First-principles data

1. Zn2TiO4 (Imma, orthorhombic), native Zn interstitial (Zn_i): the study of a defect (r2SCAN, against HSE06's band edges, with one trapped carrier's self-interaction removed) energy of formation of the defect with the Fermi energy at the gap centre, in the growth limit that favours it 0.15 eV, interstitial formation energy at mid-gap (elemental reference) 0.15 eV
2. Sc2Co3Ru (P63/mmc, hexagonal): DFT (r2SCAN) largest site-resolved magnetic moment 1.71 μB, magnetization 0.57 T, abs((N_↑ − N_↓)/(N_↑ + N_↓)) at E_F 50 %, ferromagnetic stabilization energy relative to the lowest competing magnetic order 7 meV per magnetic atom
3. Mg3Si2O5(OH)4 (P31m, trigonal): r2SCAN+rVV10 ρ_calc 2.62 g/cm³, signed distance to the hull of all other phases (positive above) -6 meV atom⁻¹, cohesive energy E_c 5.24 eV atom⁻¹; vs lab value: density 2.55 g/cm³ (lizardite)
4. TaNbSe (P4/nmm, tetragonal): r2SCAN+D4 net magnetization 0.00 μ_B/atom
5. (10-14)-oriented Sc8Ti9InB36 surface (R-3m, rhombohedral): DFT (r2SCAN) E_vac − E_F 3.93 eV
6. YSbSe3 (Pnma, orthorhombic): r2SCAN+D4 ρ_calc 5.69 g/cm³, signed distance to the hull of all other phases (positive above) 60 meV atom⁻¹
7. (101)-oriented FePt2 surface (I4/mmm, tetragonal): DFT (r2SCAN) E_vac − E_F 4.56 eV
8. GaSn2Bi (I-42d): DFT (r2SCAN) volume 33.8 Å^3/atom